{"compound": "FNi2O4P", "space_group": "I41/amd", "method": "r2SCAN+U", "maximum atomic magnetic moment μ_max [μB]": 1.73, "magnetization [T]": 0.00, "FM stabilisation energy against the most favourable competing order [meV per magnetic atom]": -10}
{"compound": "V3Co2Si", "space_group": "Fd-3m", "method": "r²SCAN", "remark": "the magnetic order is undecided", "maximum atomic magnetic moment μ_max [μB]": 0.81, "magnetization [T]": 0.64, "magnitude of the spin polarization at the Fermi level [%]": 98}
{"compound": "FeMn6Si2Zn", "space_group": "I4/m", "method": "r²SCAN", "magnetic moment [μB/atom]": 0.50}
{"compound": "Mn3NiZr2", "space_group": "R-3m", "method": "r²SCAN", "magnetic moment [μB/atom]": 1.23}
{"compound": "B2BeO4", "space_group": "C2/c", "method": "r2SCAN+rVV10", "formation enthalpy [eV/atom]": -2.69}
{"compound": "Li3LaCrN3", "space_group": "R-3", "method": "r²SCAN", "calculated smallest valence-to-conduction band separation at the same k-point [eV]": 0.77}
{"compound": "MoNbTi2", "space_group": "F-43m", "method": "PBE", "average volume per atom [A^3/atom]": 16.8}
{"compound": "AlIr2Zr", "space_group": "P63/mmc", "method": "PBE", "magnetic moment [μB/atom]": 0.00}
{"compound": "Cu2Li2Te3Zn", "space_group": "P63mc", "method": "r²SCAN", "formation enthalpy [eV/atom]": -0.58}
{"compound": "Be2H5K", "space_group": "C2/c", "method": "HSE06", "magnetic moment [μB/atom]": 0.00}
{"compound": "Ti4TcB2As", "space_group": "I4/mcm", "method": "the RPA on formation and cohesion (on PBEsol's orbitals)", "RPA cohesive energy [eV/atom]": 5.65}
{"compound": "AsRbZn", "space_group": "P63/mmc", "system": "temperature: 300, doping: 20", "method": "scattering in proportion to the density of states in r2SCAN with spin-orbit coupling", "thermoelectric power for 10²⁰ electrons/cm³ at room temperature assuming a relaxation time inversely proportional to the density of states [μV/K]": 56, "Seebeck coefficient α at room temperature for 10²⁰ cm⁻³ hole doping with relaxation time τ ∝ 1/DOS [μV/K]": 11}
{"compound": "Eu2MgPd2", "space_group": "Immm", "method": "PBE", "maximum atomic magnetic moment μ_max [μB]": 6.78, "magnetization [T]": 1.36, "magnitude of the spin polarization at the Fermi level [%]": 43, "FM stabilisation energy against the most favourable competing order [meV per magnetic atom]": 10}
{"compound": "NaMn2F5", "space_group": "Cmcm", "method": "r2SCAN+U", "maximum atomic magnetic moment μ_max [μB]": 4.20, "magnetization [T]": 0.00, "FM stabilisation energy against the most favourable competing order [meV per magnetic atom]": -8}
{"compound": "zircon-type ZrSiO4", "method": "PBE", "calculated smallest valence-to-conduction band separation at the same k-point [eV]": 4.80}
{"compound": "CuF4Mn", "space_group": "P1", "system": "element: Cu", "method": "r2SCAN+U+V", "mean U_LR (r2SCAN) [eV]": 6.30, "average metal–ligand intersite Hubbard V from linear response (r2SCAN) [eV]": 0.89}
{"compound": "As4CaMg5", "space_group": "P-3m1", "method": "r2SCAN+rVV10", "mass density [g/cm3]": 3.48, "ΔE vs. competing phases [meV atom⁻¹]": 12, "atomisation energy per atom [eV/atom]": 3.30}
{"compound": "Bi2K3", "space_group": "C2/c", "method": "r2SCAN+rVV10", "magnetic moment [μB/atom]": 0.00}
{"compound": "Cl9CrMoTl3", "space_group": "R3m", "method": "r²SCAN", "formation enthalpy [eV/atom]": -1.32}
{"compound": "F6KMg2Na", "space_group": "Fm-3m", "method": "HSE06", "calculated band gap [eV]": 8.79}
{"compound": "cesium selenide", "space_group": "I4/mmm", "method": "rev-vdW-DF2", "formation enthalpy [eV/atom]": -1.05}
{"compound": "K2Ag2GeSe4", "space_group": "P2/c", "method": "r2SCAN+rVV10", "mass density [g/cm3]": 4.79, "ΔE vs. competing phases [meV atom⁻¹]": 7, "atomisation energy per atom [eV/atom]": 3.28, "experimental value": "K2Ag2GeSe4 (orthorhombic): density = 4.56 g/cm³ (X-ray density)"}
{"compound": "S6Ta2Zr", "space_group": "P-31m", "method": "PBE", "formation enthalpy [eV/atom]": -1.19}
{"compound": "Bi4TeS2", "space_group": "R3m", "method": "PBEsol", "average volume per atom [A^3/atom]": 29.3}
{"compound": "F7KLu2", "space_group": "Cmmm", "method": "r²SCAN", "mass density [g/cm3]": 5.40, "ΔE vs. competing phases [meV atom⁻¹]": 33, "atomisation energy per atom [eV/atom]": 5.69}
{"compound": "lead palladium oxide", "space_group": "Imma", "method": "HSE06+D3", "formation enthalpy [eV/atom]": -0.81}
{"compound": "BaBrPSr", "space_group": "R3m", "method": "a fit to the RPA's screening (on r2SCAN's bands)", "inverse screening length [Å⁻¹]": 1.16}
{"compound": "Li3Bi", "space_group": "I4/m", "method": "PBE", "average volume per atom [A^3/atom]": 23.6}
{"compound": "BiLaMn2O6", "space_group": "Pmn21", "method": "PBE", "maximum atomic magnetic moment μ_max [μB]": 3.29, "magnetization [T]": 0.76, "magnitude of the spin polarization at the Fermi level [%]": 100, "FM stabilisation energy against the most favourable competing order [meV per magnetic atom]": 16}
{"compound": "C2HgN2Pt", "space_group": "Pmn21", "method": "r2SCAN+rVV10", "formation enthalpy [eV/atom]": 0.41}
{"compound": "CuHS", "space_group": "P21/m", "method": "r²SCAN", "mass density [g/cm3]": 3.17, "atomisation energy per atom [eV/atom]": 3.18}
{"compound": "AlBiO3", "space_group": "Cm", "method": "HSE06", "calculated smallest valence-to-conduction band separation at the same k-point [eV]": 3.68}